Computed values

1. bare TiN(100), surface Ti atom (bonded to 5 N, and to Si of the adsorbate; 0.1 Å below the adsorbate-free surface's top heavy atom) beside intact adsorbed SiI4, coverage 0.86 per nm²: PBEsol ΔSCF on r2SCAN+rVV10 geometries (remark: its lab check passed, but had no case like this; partly dissociated, with a bond stretched by over 18%; its calibration, in a metal, may not carry over; at best metastable, as a reacted form is lower) core-level Ti 2p3/2 binding energy (from the Fermi level, calibrated to one measured line) 454.61 eV
2. clean C54-TiSi2(001), surface Ti atom (bonded to 8 Si, and to Cl and Al of the adsorbate; 0.1 Å above the adsorbate-free surface's top heavy atom) beside reacted AlMeCl2 (inserted into a surface bond), θ = 0.64 nm⁻²: RPBE ΔSCF on r2SCAN+rVV10 geometries (remark: its lab check passed, but had no case like this; the thin slab distorts; the surface is metastable, as it has a lower form; its calibration, in a metal, may not carry over; other products may be lower) core-level Ti 2p3/2 binding energy (from the Fermi level, calibrated to one measured line) 454.13 eV
3. hydroxylated anatase TiO2(001) surface (4.7 terminal OH/nm²), Ti atom (in F2HOTi; bonded to 2 F and O, and to 2 O of the surface) of the adsorbed product of the step O-TiF3* + H2O → O-TiF2(OH)* + HF (earlier: TiF4 binds at O-H and loses F as HF), θ = 0.78 nm⁻²: PBEsol ΔSCF on r2SCAN+rVV10 geometries (remark: its lab check passed, but had no case like this; the real surface's full reconstruction is left out; its calibration, in a metal, may not carry over; the product may have lower forms; less sure, as electrons probably drifted into a level that the hole pulls down; less sure for a transition metal in a compound) core-level Ti 2p3/2 binding energy (from the vacuum level of the adsorbate-free surface, calibrated to one measured line) 463.40 eV